[r²SCAN+rVV10] SiMe3(NMe2) adsorbed on GaAs(100)-(2×2), ending in As dimers with one H each, coverage 0.78 per nm², intact (remark: at best metastable, as a reacted form is lower in r2SCAN+rVV10): closest nonbonded contact between adsorbate N and surface H = 1.85 Å, largest-magnitude change in Si-N bond length on adsorption (signed) = 0.016 Å